Calculated properties

formula  theory  remark  standard half-cell reduction potential versus SHE [V]
the aqueous half-reaction [MoOF5(OH)]²⁻ + e⁻ ⇌ [MoOF5(OH)]³⁻  ωB97M-V/SMD//B3LYP-D4 with 12 explicit outer waters  the method's mean absolute error on like measurements is 0.19 V  -0.16
aqueous half-reaction [MnCl4(H2O)2]⁻ + e⁻ ⇌ [MnCl4]²⁻ + 2 H2O  ωB97M-V/SMD//B3LYP-D4 with no outer waters and a literature proton hydration energy  this method missed its lab check; the method's mean absolute error on like measurements is 0.49 V  1.59
aqueous half-reaction [Ir(NH3)3(H2O)3]⁴⁺ + e⁻ ⇌ [Ir(NH3)3(H2O)3]³⁺  ωB97M-V/SMD//B3LYP-D4 with 12 explicit outer waters  the method's mean absolute error on like measurements is 0.19 V; a ligand is largely a radical, so the oxidation state is only formal  3.44
aqueous half-reaction [RuO4]⁻ + H2O + e⁻ ⇌ [RuO3(OH)2]²⁻  ωB97M-V/SMD//B3LYP-D4 with 12 explicit outer waters  the method's mean absolute error on like measurements is 0.19 V  1.18
aqueous half-reaction [SnCl3(OH)3]²⁻ + 2 H⁺ + 2 e⁻ ⇌ [SnCl3(OH)]²⁻ + 2 H2O  ωB97M-V/SMD//B3LYP-D4 with no outer waters  this method missed its lab check; the method's mean absolute error on like measurements is 0.49 V  0.24
aqueous half-reaction [Pd(OH)6]²⁻ + 2 H⁺ + 2 e⁻ ⇌ [Pd(OH)4]²⁻ + 2 H2O  PBE0-D3(BJ)/SMD//B3LYP-D4 with no outer waters  the same calculation in ωB97M-V/SMD missed its lab check; the method's mean absolute error on like measurements is 0.38 V  1.30
aqueous half-reaction [MoOF(OH)2(H2O)2] + H⁺ + e⁻ ⇌ [MoF(OH)3(H2O)2]  ωB97M-V/SMD//B3LYP-D4 with 12 explicit outer waters  the method's mean absolute error on like measurements is 0.19 V  -0.28
aqueous half-reaction [MoO2F3(H2O)]⁻ + e⁻ ⇌ [MoOF3(OH)2]²⁻  PBE0-D3(BJ)/SMD//B3LYP-D4 with 12 explicit outer waters  the method's mean absolute error on like measurements is 0.19 V  -0.13